First-principles data

Formula; Space group; System; Method; Remark; Result
Ag1 Au1 Zr2; Cmmm, No. 65; -; rev-vdW-DF2; doubtful: it includes the strain energy of another functional's geometry; enthalpy of formation -0.3 eV atom⁻¹
carbonyl sulfide; R3m, No. 160; external pressure of 1.5 GPa; HSE06+D3; -; calculated E_gap 5.9 eV
Mg6 Ni1 Pd4 Pt1; I4/mmm, No. 139; -; PBEsol; -; DOS near EF (about ±0.4 eV) 0.301 states/eV per atom
TiMoSSe3; P3m1; -0.8% biaxial strain in the (0001) plane; vdW-DF3-opt2; -; "DOS near EF (about ±0.2 eV) 0.299 states/eV per atom; energy difference ΔE with respect to the unstrained lattice 1.664 meV atom⁻¹; ⟨σ∥⟩ (tension positive) -1.601 GPa"
Al1 Ga1 N4 Sc2; I-4, No. 82; -; HSE06; -; calculated Eg^dir 4.174 eV
CeSnO4; P4/mmm; -4.5% biaxial strain in the (001) plane, other dimensions held; HSE06; -; calculated E_gap 2.6 eV
Hg1 S4 Te1 Zn4; R3m, No. 160; -; optB88-vdW; doubtful: it includes the strain energy of another functional's geometry; enthalpy of formation -0.6 eV atom⁻¹
scandium disilicide; Cmcm, No. 63; -; PBEsol; -; lowest zone-centre optic mode frequency (negative when imaginary) 160.1 cm-1